CuP10 (space group P-1), holes by r2SCAN + spin-orbit coupling (remark: The undoped crystal's own electrons and holes change the coefficient by 10 μV/K or more up to 10¹⁸ per cm³ at 900 K, and the second set's often at heavier doping and lower temperature too. Those values hang on the gap, and on giving electrons and holes the same relaxation time. r2SCAN usually makes a gap too narrow. HSE06 gives these bands a gap of 1.67 eV) → peak τ-scaled power factor σS²/τ at 300 K 11 ×10¹⁰ W/(m K² s), peak τ-scaled power factor σS²/τ at 600 K 14 ×10¹⁰ W/(m K² s), peak τ-scaled power factor σS²/τ at 900 K 15 ×10¹⁰ W/(m K² s)
tetragonal zinc orthogermanate (space group P4₁22) by r2SCAN → ⟨ħω_LO⟩ 73 meV
monoclinic Ca₂(BO₃)Cl (space group P2₁/c), for T = 600 K by r2SCAN → lattice thermal conductivity 2.0 W m⁻¹ K⁻¹, kL (no isotope scattering) 2.1 W m⁻¹ K⁻¹, lattice thermal conductivity κL for 100 nm grains 1.8 W m⁻¹ K⁻¹, lattice heat diffusivity 0.81 mm²/s, isochoric heat capacity Cv 2.48 MJ/(m³ K), heat-capacity-weighted mean anharmonic linewidth relative to frequency (%) 3.9
triclinic Y₃AgO₆ (space group P1̄) by r2SCAN + spin-orbit coupling (remark: The undoped crystal's own electrons and holes change the coefficient by 10 μV/K or more up to 10¹⁸ per cm³ at 900 K, and the second set's often at heavier doping and lower temperature too. Those values hang on the gap, and on giving electrons and holes the same relaxation time. r2SCAN usually makes a gap too narrow. HSE06 gives these bands a gap of 2.47 eV) → ni at 900 K 1.1e+17 per cm³
tetragonal ordered CuIn₀.₅Al₀.₅S₂ (space group I4̄) by r2SCAN → mean on-site force constant Φii of Cu 57 N/m, mean on-site force constant Φii of In 161 N/m, mean on-site force constant Φii of Al 195 N/m, mean on-site force constant Φii of S 158 N/m
orthorhombic Pb₂TiO₄ (space group Pnma) by r2SCAN (remark: has imaginary modes; without LO-TO splitting) → highest-frequency Γ mode without LO–TO splitting 734 cm⁻¹
hexagonal Sr₂Sn₃O₈ (space group P6₃mc) by r2SCAN → ω_max 654 cm⁻¹, highest zone-centre LO frequency 654 cm⁻¹, mean vibrational frequency 331 cm⁻¹, Debye temperature from the first moment of the phonon density of states 635 K, largest phonon DOS gap 10 cm⁻¹, zero-point energy correction 61.6 meV/atom
cubic NbPtGa (space group F4̄3m) by r2SCAN → powder d_eff 268 pm/V, largest second-harmonic generation d coefficient for all-parallel polarisations 365 pm/V, n 4.787, Miller δ 0.025 pm/V